DFT results

| Compound | Symmetry | Method | Result |
|---|---|---|---|
| KSi2N3 | C2/c | an optimally tuned hybrid (PBE-based) | calculated difference between the minimum direct gap and the fundamental gap with the optimally tuned hybrid functional 0.09 eV; tuned short-range Fock exchange fraction α 28.9 %; spread of the Wannier function used for tuning 1.46 Å² |
| cubic perovskite RbMgF3 | Pm-3m | an optimally tuned hybrid (PBE-based, with a spin-orbit correction) | calculated difference between the minimum direct gap and the fundamental gap with the optimally tuned hybrid functional 0.05 eV |
| SrCa2MoO6 | R3, no. 146 | an optimally tuned hybrid (PBE-based, with a spin-orbit correction) | calculated difference between the minimum direct gap and the fundamental gap with the optimally tuned hybrid functional 0.02 eV |
| TlB2F7 | Pa-3, no. 205 | an optimally tuned hybrid (PBE-based, with a spin-orbit correction) | calculated difference between the minimum direct gap and the fundamental gap with the optimally tuned hybrid functional 0.00 eV |
| CsCuO | Cmcm, no. 63 | an optimally tuned hybrid (PBE-based, with a spin-orbit correction) | calculated difference between the minimum direct gap and the fundamental gap with the optimally tuned hybrid functional 0.02 eV |
| Cs2PdSe4 | C2/m, no. 12 | an optimally tuned hybrid (PBE-based, with a spin-orbit correction) | calculated difference between the minimum direct gap and the fundamental gap with the optimally tuned hybrid functional 0.28 eV |
| CuSc3SiS7 | P63, no. 173 | an optimally tuned hybrid (PBE-based, with a spin-orbit correction) | calculated difference between the minimum direct gap and the fundamental gap with the optimally tuned hybrid functional 0.00 eV |
| Ba2OSe | P4/nmm, no. 129 | an optimally tuned hybrid (PBE-based, with a spin-orbit correction) | calculated difference between the minimum direct gap and the fundamental gap with the optimally tuned hybrid functional 0.00 eV |